DFT results

SrCd2PSb in P3m1, no. 156
functional: MACE-MPA-0 (machine-learned potential)
volume per atom: 28 Å3/atom

Mg2Hg in Pnma, no. 62, lead replacing mercury, 1 out of 8
functional: r2SCAN+rVV10
remark: doubtful: it includes the strain energy of another functional's geometry
ΔE_sub: 0.7 eV

Nb, (001) slab, 11.6 Å thick layer
functional: optB86b-vdW
work function Φ: 3.8 eV
experiment: work function 4.02 eV (bcc, single crystal, (001) face)

TiNi2AuZn2 in P4mm, no. 99
functional: DFT (PBE)
heat of formation: -0.3 eV per atom

CoCu4 in C2/m, no. 12, (100) slab, 7.3 Å thick layer
functional: DFT (PBEsol)
work function Φ: 4.8 eV

WMoTeSe3, sheet
functional: HSE06@PBE
remark: doubtful
EA: 3.1 eV

VW2NbS8 in Pmm2, no. 25, arsenic replacing sulfur (next to 2 Nb and 1 W), x_As = 12.5%
functional: optB88-vdW
remark: doubtful
maximum local spin moment: 0.000 μ_B

MoSTe in Cm, sheet, 1 layer
functional: PBE+D3(BJ)
calculated Eg^dir: 1.413 eV

Al5InP6 in Cm, no. 8, (010) slab, 5.9 Å thick layer
functional: DFT (PBEsol)
mean NN distance: 2.361 angstrom
film thickness (nucleus to nucleus): 4.584 angstrom
shortest interatomic contact: 2.332 angstrom

Y2ScAlN4 in P2/m, no. 10, neutral yttrium monovacancy (site 1 of 2), 32-atom host supercell, chemical potentials taken from the elemental phases
functional: SevenNet-0 (machine-learned potential)
E_form: 7.2 eV

CrF2 in P21/c, no. 14, (010) slab, 9.3 Å thick layer
functional: DFT (PBEsol)
magnetization M: 1.3 Bohr magnetons per atom

Be2Zn3O5 in Imm2, no. 44
functional: DFT (PBEsol)
remark: doubtful
mh* (harmonic average over directions): 1.677 m_0

NiSi2, (111) film, about 9 Å thick, with Mo for the outermost Si
functional: DFT (PBEsol)
mean NN distance: 2.312 angstrom
thickness excluding van der Waals radii: 7.960 angstrom
distance from a substituent to the closest unsubstituted atom of the slab: 2.397 angstrom

Al2CS in R-3m, no. 166, (11-20) slab, 9.6 Å thick layer
functional: PBE+D4
remark: doubtful: it includes the strain energy of another functional's geometry
surface energy: 1.9 J/m²

NbSe2Br2 in C2/m, no. 12
functional: HSE06 hybrid DFT
calculated band gap: 1.6 eV

TaS2 in R-3m, no. 166
functional: optB88-vdW
total DOS at the Fermi energy: 0.497 states/eV per atom
⟨vF⟩: 5.924 10⁵ m/s